Simulation summary

melt-quenched amorphous silicon tantalum oxide (Si0.71Ta0.29O2.145)
functional: HSE06
remark: a learned potential made the glass
calculated electronic band gap taking tail states into account: 5.338 eV

melt-quenched amorphous Si32.3Al4.8O44.6N18.2
functional: HSE06
remark: a learned potential made the glass
calculated electronic band gap taking tail states into account: 4.821 eV

melt-quenched amorphous silicon lanthanum aluminum oxide (Si0.49La0.38Al0.13O1.745)
functional: HSE06
remark: a learned potential made the glass
calculated electronic band gap taking tail states into account: 5.732 eV

melt-quenched amorphous Si26.5Al10.1Sc2.3O39.7N21.4
functional: HSE06
remark: a learned potential made the glass
calculated electronic band gap taking tail states into account: 4.137 eV

amorphous Si0.85Mg0.1Y0.05O1.14N0.49
functional: HSE06
remark: a learned potential made the glass
calculated electronic band gap taking tail states into account: 4.690 eV

melt-quenched amorphous Si34.3Ti2.2O44.4N19
functional: HSE06
remark: a learned potential made the glass
calculated electronic band gap taking tail states into account: 3.461 eV

melt-quenched amorphous silicon tantalum oxide (Si0.59Ta0.41O2.205)
functional: HSE06
remark: a learned potential made the glass
calculated electronic band gap taking tail states into account: 5.139 eV

melt-quenched amorphous silicon strontium oxide (Si0.75Sr0.25O1.75)
functional: HSE06
remark: a learned potential made the glass
calculated electronic band gap taking tail states into account: 5.372 eV

amorphous Si74Y26 oxide
functional: HSE06
remark: a learned potential made the glass
calculated electronic band gap taking tail states into account: 5.858 eV

melt-quenched amorphous Al21.9Si17.9O43.4N16.9
functional: HSE06
remark: a learned potential made the glass
calculated electronic band gap taking tail states into account: 4.477 eV

amorphous Si94Y6 oxynitride with 37% N
functional: HSE06
remark: a learned potential made the glass
calculated electronic band gap taking tail states into account: 4.364 eV

amorphous Si58Y37Al5 oxynitride with 23% N
functional: HSE06
remark: a learned potential made the glass
calculated electronic band gap taking tail states into account: 4.627 eV

melt-quenched amorphous Si17.3Mg16.4Sr10.6O44N11.7
functional: HSE06
remark: a learned potential made the glass
calculated electronic band gap taking tail states into account: 3.871 eV

melt-quenched amorphous aluminum tantalum silicon scandium oxide (Al0.66Ta0.14Si0.13Sc0.07O1.705)
functional: HSE06
remark: a learned potential made the glass
calculated electronic band gap taking tail states into account: 5.234 eV

melt-quenched amorphous Si32.8Mg5.8O41.1N20.2
functional: HSE06
remark: a learned potential made the glass
calculated electronic band gap taking tail states into account: 4.574 eV

amorphous Mg40Si36La24 oxynitride with 26% N
functional: r2SCAN
remark: a learned potential made the glass
calculated electronic band gap taking tail states into account: 3.054 eV

melt-quenched amorphous Si28.5Ta6.7O46.6N18.1
functional: HSE06
remark: a learned potential made the glass
calculated electronic band gap taking tail states into account: 3.549 eV

melt-quenched amorphous silicon aluminum lanthanum oxide (Si0.54Al0.41La0.05O1.77)
functional: HSE06
remark: a learned potential made the glass
calculated electronic band gap taking tail states into account: 5.715 eV

melt-quenched amorphous Si27.6Al6.4Ti3.8O41.7N20.5
functional: HSE06
remark: a learned potential made the glass
calculated electronic band gap taking tail states into account: 3.323 eV

amorphous Al54Si46 oxynitride with 36% N
functional: r2SCAN
remark: a learned potential made the glass
calculated electronic band gap taking tail states into account: 3.373 eV

melt-quenched amorphous aluminum silicon yttrium oxide (Al0.69Si0.2Y0.11O1.6)
functional: HSE06
remark: a learned potential made the glass
calculated electronic band gap taking tail states into account: 5.445 eV

melt-quenched amorphous Y16.5Si14.6Al7.3O55.5N6.2
functional: HSE06
remark: a learned potential made the glass
calculated electronic band gap taking tail states into account: 5.014 eV

amorphous Si67Y26Ti7 oxide
functional: r2SCAN
remark: a learned potential made the glass
calculated electronic band gap taking tail states into account: 3.740 eV

amorphous Si94La6 oxide
functional: HSE06
remark: a learned potential made the glass
calculated electronic band gap taking tail states into account: 6.173 eV

melt-quenched amorphous silicon yttrium titanium oxide (Si0.58Y0.37Ti0.05O1.815)
functional: HSE06
remark: a learned potential made the glass
calculated electronic band gap taking tail states into account: 4.964 eV

melt-quenched amorphous Mg25.2Si17.5O51.6N5.7
functional: r2SCAN
remark: a learned potential made the glass
calculated electronic band gap taking tail states into account: 3.464 eV

melt-quenched amorphous silicon yttrium aluminum scandium oxide (Si0.45Y0.39Al0.08Sc0.08O1.725)
functional: HSE06
remark: a learned potential made the glass
calculated electronic band gap taking tail states into account: 5.761 eV

amorphous Si51Mg22Y16Sc11 oxide
functional: HSE06
remark: a learned potential made the glass
calculated electronic band gap taking tail states into account: 5.689 eV

melt-quenched amorphous silicon magnesium oxide (Si0.65Mg0.35O1.65)
functional: r2SCAN
remark: a learned potential made the glass
calculated electronic band gap taking tail states into account: 4.391 eV